crystal, system, functional, remark, "E_B(Ga 2p) − ⟨E_B(Ga 2p, defect-free film)⟩ [eV]"
InGaZnO4 quenched into the amorphous state at 3 K ps⁻¹, "Ga atom (neighbours O at 1.80, 1.81 and 1.86 Å; H at 1.67 Å; nearest metal Zn at 3.05 Å; 1.67 Å from the defect) at an O vacancy holding two H (charge +2; as one H on metal and a hydroxyl; the missing O was bonded to 2 In, 1 Ga and 1 Zn; nearest metals Ga at 1.9 Å, Zn at 2.1 Å, In at 2.3 Å, In at 2.5 Å and Zn at 3.3 Å)", LAK ΔSCF on r2SCAN geometries, "not checked against measurements; a learned potential made the glass; without the cell's charged background, about 0.2 eV higher per unit of positive charge", 0.44